In_4 on clean tetragonal W<sub>2</sub>N(001) (β-Mo<sub>2</sub>N structure), lowest-energy 3D or upright configuration by PBEsol (remark: the surface is metastable, as it has a lower form) → closest In···In contact within the cluster 2.83 Å, nearest-neighbour distance to surface N 2.43 Å, overall charge state of the cluster from Bader charge analysis 0.10 e, net spin magnetization of the cluster by Hirshfeld partitioning 0.0 μ_B, adhesion energy from a single-point free-cluster reference at the supported geometry (positive if bound) 8.17 eV
bare cubic TaN(100), distorted, reaction H2 → H* + H* (with one H going to the surface's N), 1.54 nm² cell by r2SCAN+rVV10 (remark: a structure isn't fully relaxed; the ideal slab's distortion is peculiar to this cell) → d<sub>TS</sub>(H–N) of the bond formed in the reaction 1.32 Å, H-H distance at the transition state, for a bond that the reaction breaks 1.04 Å, lower bound on ν<sub>imag</sub> of the transition state 1322 cm⁻¹
nickel (Ni) (Fm-3m), tensile loading in the [110] direction, uniaxial stress state by PBEsol → net magnetic moment M per 1-atom cell at tensile strain ε = 8.5% 0.62 μ_B, net magnetic moment M per 1-atom cell at tensile strain ε = 10% 0.61 μ_B, net magnetic moment M per 1-atom cell at tensile strain ε = 12.5% 0.60 μ_B
disilicon dinitride oxide (Si<sub>2</sub>N<sub>2</sub>O) (Cmc2<sub>1</sub>), (O<sub>N</sub> + V<sub>N</sub>) complex, charge +1, spin 1/2, about C1 symmetry, nucleus: N with 3 Si at 1.71 to 1.74 Å, 4.7 Å from the atom with the most spin by HSE06 (remark: this charge is never the stable one) → a<sub>iso</sub>(¹⁴N) 13.6 MHz, ¹⁴N anisotropic hyperfine constant b (A∥ = a + 2b) 3.12 MHz, quadrupolar coupling constant C<sub>Q</sub> for nitrogen-14 -1.94 MHz, η 0.18, ∫(ρ↑ − ρ↓) dV over the atom's Voronoi cell 0.058 electrons, spin-up minus spin-down s occupation in the atom's PAW sphere 0.005 electrons
clean (110) surface of molybdenum, C atom (bonded to H, 2 C and Mo, and to 2 Mo of the surface) of intact adsorbed Mo(C6H6)2, areal coverage of 0.89 per square nanometer by r2SCAN+rVV10 (remark: partly dissociated, with a bond stretched by over 18%; at best metastable, as a reacted form is lower) → d_C-H 1.24 Å, shortest C–C bond 1.46 Å, longest C–C bond 1.48 Å, d_C-Mo 2.57 Å, shortest adsorbate–surface C–Mo distance 2.21 Å, longest adsorbate–surface C–Mo bond 2.55 Å
the aqueous cleavage of the Si-O bond of Si(OH)F2-OSiH3 (a cluster model of SiO2) by OH⁻ with N(CH3)4⁺, 3 further explicit waters, etchant at 1 mol/L, its parts already together, associative path by LC-ωPBE-D3(BJ)/SMD//B3LYP-D4 (remark: this method missed its lab check) → free energy of the pre-reaction complex with respect to the isolated reactants at 25 °C -41.9 kJ/mol, Gibbs free energy of the first transition state (Si-O bond formation and 2 H transfers) relative to the separated reactants at 25 °C 17.4 kJ/mol, G(adduct intermediate) − G(separated reactants) at 25 °C -56.8 kJ/mol, free energy of the second transition state (Si–O bond breaking) relative to the isolated reactants at 25 °C 3.9 kJ/mol, ΔG of the product complex vs. separated reactants (25 °C) -34.6 kJ/mol
indium gallium zinc oxide (ZnInGaO<sub>4</sub>) (R3m), B<sub>In</sub>, ordered structural model, charge-neutral, boron displaced from the lattice site on relaxation, like an interstitial with an adjacent vacancy by r²SCAN → off-center displacement of B 1.01 Å
a-In-Ga-O (cation ratio In:Ga = 2:1), O atom (bonded to 2 In and 1 Ga; 3.60 Å from the defect) at interstitial H (charge +1; as a hydroxyl; nearest metals Ga at 2.3 Å, Ga at 2.5 Å, In at 2.7 Å, In at 3.1 Å and In at 3.3 Å) by LAK on r2SCAN geometries (remark: such values missed their lab check; a learned potential made the glass; includes a lasting rearrangement of the glass) → ¹⁷O quadrupolar coupling constant C_Q 5.57 MHz
Si–O bond cleavage in Si(OH)F<sub>2</sub>-OSiH<sub>3</sub> (a cluster model of SiO<sub>2</sub>) by HF<sub>2</sub>⁻ in aqueous solution, plus 6 explicit H2O, etchant conc. 1 M, proceeding associatively by PBE0-D3(BJ)/SMD//B3LYP-D4 (remark: this method missed its lab check; the change with temperature is unreliable) → log10 of the pseudo-first-order Eyring rate constant per bond in s⁻¹ at 80 °C and 1 mol/L etchant 5.8
Co(CH<sub>3</sub>N(CH<sub>2</sub>)CH<sub>2</sub>CH<sub>2</sub>N(CH<sub>3</sub>)CH<sub>3</sub>)Cl<sub>2</sub>* → CoCl<sub>2</sub>* + CH<sub>3</sub>N(CH<sub>2</sub>)CH<sub>2</sub>CH<sub>2</sub>N(CH<sub>3</sub>)CH<sub>3</sub>* on the Al/Co-terminated CoAl(110) surface by RPBE//rev-vdW-DF2 (remark: the barrier may be too low, as DFT didn't follow the whole path) → activation energy (E<sub>a</sub>) relative to the adsorbed reactant state 0.84 eV
an extra Li atom in organosilicate glass (SiCOH) with one methyl group to three Si, charge +1, mean over cells by r2SCAN+rVV10 on r2SCAN geometries (remark: not checked against measurements; the glass is a bond-switching model) → E<sub>m</sub> for migration 10 Å away from the lowest-energy site 0.74 eV
gas-phase reaction Ag(OtBu) → Ag(OH) + Me2C=CH2 by transition-state theory on CCSD(T)//ωB97M-V (remark: not checked against measurements; a large T1 diagnostic) → log10 of the HPL rate constant k∞ in s⁻¹ at 200 °C -9.9, log10 of the HPL rate constant k∞ in s⁻¹ at 300 °C -5.8, log10 of the HPL rate constant k∞ in s⁻¹ at 400 °C -2.9
a shorted capacitor of polar (Pca21) HfO2 (001) between Ag(111) electrodes, 8 cation planes thick, fcc Ag strained to fit the film, abrupt single-domain model, polarization counted from cubic fluorite, planes counted from the interface that the polarization points away from by r2SCAN+rVV10 (remark: not checked against measurements) → average Bader charge of the cations in cation plane 7 2.66 e, average Bader charge of the cations in cation plane 8 2.48 e
SiCl<sub>2</sub>CH<sub>2</sub>CHCH<sub>2</sub>(ads) → CH<sub>2</sub>CHCH<sub>2</sub>(ads) + SiCl<sub>2</sub>(ads) on RhSi(011) with Si termination, MnP structure type, axes b < a < c by RPBE//rev-vdW-DF2 → activation energy (E<sub>a</sub>) relative to the adsorbed reactant state 0.16 eV
CO<sub>2</sub> on partially silylated alpha-cristobalite SiO<sub>2</sub>(101) with 2.4 OSiMe3 and 2.4 OH per nm², not dissociated, surface concentration 0.61E14 cm-2 by RPBE-D3//r2SCAN+rVV10 (remark: not checked against measurements; one of several forms of this termination; at best metastable, as a reacted form is lower in r2SCAN+rVV10) → adsorption energy (negative if bound) -0.29 eV
a-Ga-Zn-O (cation ratio Ga:Zn = 1:2), Zn atom (bonded to 4 O; 2.78 Å from the defect) at an O vacancy holding one H (charge -1; as H on metal; the missing O was bonded to 2 Ga and 2 Zn; nearest metals Ga at 1.8 Å, Zn at 2.6 Å, Zn at 2.8 Å, Zn at 3.3 Å and Zn at 3.4 Å) by r²SCAN (remark: such values missed their lab check; a learned potential made the glass; metals trap two of the electrons, and in HSE06 such forms are almost never as stable as charge +1; includes a lasting rearrangement of the glass) → nuclear quadrupole coupling constant C_Q of ⁶⁷Zn 29.1 MHz, quadrupole asymmetry parameter η 0.51
amorphous oxide with a metal composition of In:Ga:Zn = 10:1:1, In atom (bonded to 6 O at 2.12 to 2.42 Å), quenched sample no. 4, free of defects by r²SCAN (remark: such values missed their lab check, which had only other elements; a learned potential made the glass) → ¹¹⁵In C_Q 172 MHz, quadrupole asymmetry parameter η 0.70
PbTi<sub>2</sub>C MAX phase, (0001) surface orientation, [11-20] transport direction, no grain boundaries, purely diffuse surface scattering by r2SCAN + a Boltzmann size-effect model (remark: not checked against measurements; its bulk resistivity comes from a calculation that missed its lab check) → line resistivity at 295 K (5 nm CD, aspect ratio 1) 29.5 micro-ohm cm, line resistivity at 295 K (10 nm CD, aspect ratio 1) 21.9 micro-ohm cm, line resistivity at 295 K (20 nm CD, aspect ratio 1) 18.1 micro-ohm cm
electron-induced dipolar dissociation of gaseous SnHCl<sub>3</sub> into H⁻ and SnCl<sub>3</sub>⁺ by CCSD(T)//ωB97X-D3(BJ) (remark: not checked against measurements) → 0 K thermochemical limit for the reaction 10.91 eV
amorphous In-Ga-Zn oxide (In:Ga:Zn = 3:2:1), In atom (neighbours O at 2.05, 2.13, 2.17, 2.26 and 2.29 Å; nearest metal Zn at 3.09 Å; 4.66 Å from the defect) at an O vacancy (charge +1; the missing O was bonded to 3 In and 1 Ga; nearest metals In at 1.9 Å, In at 2.3 Å, In at 2.5 Å, Ga at 2.8 Å and In at 3.8 Å) by HSE06 on r2SCAN geometries (remark: a learned potential made the glass; it may ionize in a larger cell; this form is never the stable one in HSE06) → s-like net spin within the atom's PAW radius 0.009 electrons, atomic p spin population (PAW sphere) 0.003 electrons, d spin density integrated over the atom's PAW sphere 0.001 electrons
180-degree domain wall lying in (010) in ferroelectric Pca21 HfO<sub>2</sub>, Pbca-like wall (tetragonal pattern reversed, polar layers in register), -1% biaxial strain across the polar axis by r²SCAN (remark: not checked against measurements) → domain-wall energy -48.9 mJ/m², coherent domain-wall motion barrier per step, with O kept in its cation tetrahedron 544.6 mJ/m², ΔP across the wall (O staying in its cation tetrahedron) 110.9 μC/cm²
gaseous InH3(PMe3), name: trihydrido(trimethylphosphine)indium by CCSD(T)//ωB97X-D3(BJ) (remark: not checked against measurements; the ion is at best metastable; a dipole-bound anion wouldn't show in this basis) → adiabatic electron affinity (optimised anion fragmented but still loosely held together) -0.04 eV
elementary step H<sub>2</sub>* → 2H* on Rh(111) in the presence of 2.0 CH<sub>2</sub>CHCH<sub>2</sub>* per nm², A = 1.01 nm² by r2SCAN+rVV10//rev-vdW-DF2 (remark: not checked against measurements; it may split as it lands; the slab's lower magnetic state isn't used) → reaction energy at infinite separation of the adsorbed species -0.69 eV
a-Y<sub>2</sub>Si<sub>2</sub>O<sub>7</sub>, reaction Y-O + H2O → Y-OH + H-O of one molecule with one Y-O bond, minimum encountered when sampling such bonds by rev-vdW-DF2 on r2SCAN+rVV10 geometries (remark: the same calculation in r2SCAN+rVV10 missed its lab check on reaction energies; a learned potential made the glass; the search is unsure in glasses with a metal; the attacked bond doesn't fully break) → energy of reaction from the separated gas molecule and glass, negative when energetically favored -1.46 eV